Computed values

Task: estimate the r²SCAN result for CaGeO3 wollastonite.
Answer: vertical energy gap from the conduction band edge to the next band up 1.62 eV, closest approach in energy of the top valence band to the next lower band around the VBM 0.03 eV, hole effective mass in the lightest direction 5.91 m0, depth of the highest opposite-spin valence state below the valence band maximum 0.00 eV and separation ΔE between the top valence band and the next lower band at the hole band edge 0.10 eV

Q: What does r2SCAN+rVV10 give for Li2BeSiO4 (space group Pc)?
A: The vertical energy gap from the conduction band edge to the next band up is 2.67 eV, the closest approach in energy of the top valence band to the next lower band around the VBM is 0.00 eV, the hole effective mass in the lightest direction is 1.89 m0, the hole effective mass in the heaviest direction is 7.59 m0, the depth of the highest opposite-spin valence state below the valence band maximum is 0.00 eV and the separation ΔE between the top valence band and the next lower band at the hole band edge is 0.08 eV.